First-principles data

HSE06 run on trivalent carbon defect bonded to three silicon atoms near the interface of SiO2 on the polar faces of 4H-SiC, 0.8 Å into the 4H-SiC from interface 2, the C face, (000-1), of 4H-SiC against SiO2, total charge 0, reaction: C-H + H2O → C-OH + H2 (remark: one path at one site in one model; an end point may not be fully relaxed; more than one step, with one saddle converged; not checked against measurements) finished: forward barrier = 4.32 eV
r2SCAN+rVV10 run on O_3≡Si• defect near the SiO2/Si(001) interface (model 2), 2.6 Å into the amorphous SiO2 from interface 1, total charge 0, reaction: Si-H + HCl → Si-Cl + H2 (remark: one path at one site in one model; not checked against measurements) finished: forward barrier = 1.95 eV, reverse barrier = 2.37 eV, reaction energy (final less initial state) = -0.42 eV